{"compound": "CsZr2Ti3NbO13", "space_group": "P2_1/m, No. 11", "method": "HSE", "volume [Å³/atom]": 14.5}